Calculated properties

Crystal  Symmetry  Method  Lightness in the CIE L*a*b* color space  Colour parameter a*  CIELAB b*  Chroma (C*_ab)
CaSb3  P-1  r²SCAN+rVV10  79  0.00  -2  2
La₈In₂Bi  C2/m  r²SCAN  84  -2  7  7
AgInBi  F4̄3m  r²SCAN+rVV10  88  3  3  5
Ti6NbRh5  Immm  r²SCAN  82  -2  10  10
W₅Mo₃  P4/mmm  r²SCAN  80  0.00  2  2
In₃S₄  Fd3̄m  r²SCAN  46  -6  -12  13
In₆SnBi₂  Amm2  r²SCAN+rVV10  90  0.00  0.00  0.00
La2RuRh3As4  P-4m2  r²SCAN  74  2  6  6
Ti₂NiPdCu₂Ga₂  P4̄m2  r²SCAN  71  1  0.00  1
NbMo  Cmmm  r²SCAN  83  0.00  1  1
Mg₂Au₃Zn₂  Cmmm  r²SCAN  92  -1  0.00  1
RhHfTe₄  P2/m  r²SCAN+rVV10  72  2  1  2
Ca₃CuAl₃Sn₂  P6̄2m  r²SCAN  81  -1  3  3
La2MgIr4Ga3  P-4m2  r²SCAN  77  2  -5  5
Y2NiIr3P4  P-4m2  r²SCAN  69  5  -1  5
YNi₂Al₅  I4/mmm  r²SCAN  74  4  -3  5